First-principles data

Compound	Space group	System	Theory	Result
K2Pt3O8	C2/m, #12	-	r2SCAN meta-GGA	bulk modulus 72 GPa
Ga2Al4O9	P-3c1, #165	-	HSE06 hybrid DFT	calculated band gap 6.60 eV
AlTi6GeN4	P-6m2, #187	non-spin-polarized	r2SCAN meta-GGA	formation energy -1.51 eV/atom
LaRu2SiC	Cmcm, #63	non-spin-polarized	r2SCAN meta-GGA	formation energy -0.61 eV/atom
Ca3SnTe4	P4/mmm	-	HSE06 hybrid DFT	calculated least direct gap 0.98 eV; calculated band gap with spin-orbit coupling 0.84 eV
InSbTe4	Cmc21	-	r2SCAN+rVV10	volume 36.6 Å³/atom
CaGa2Te4	Cccm, #66	-	r2SCAN meta-GGA	formation energy -0.81 eV/atom
Al4SnBi2Te	I-42m, #121	-	r2SCAN+rVV10	shear modulus 26 GPa; Young's modulus 66 GPa
ZnC4N2H14Br4	P2_1/c, #14	-	HSE06 hybrid DFT	calculated band gap 4.18 eV
Mg3GaN	Pm-3m, #221	-	r2SCAN meta-GGA	energy of the cheapest swap of two unlike atoms 2.25 eV
NaBa4B3N6	Im-3m, #229	-	HSE06 hybrid DFT	calculated band gap 3.21 eV
Fe3Ir5	Cmmm	-	r2SCAN meta-GGA	formation energy -0.12 eV/atom
MgGa2GeN4	I-42m	interstitial Al	r2SCAN meta-GGA	change of the cell's net moment with one Al atom added 1 μB
Mn2Ga2Sn	C2/m, #12	(11-1) surface	r2SCAN meta-GGA	work function 4.01 eV
NdMg5Ni	Cmcm, #63	(100) surface, non-spin-polarized	DFT (PBEsol)	work function 3.47 eV
AgAu3S2	R-3m, #166	-	r2SCAN meta-GGA	calculated least direct gap 2.32 eV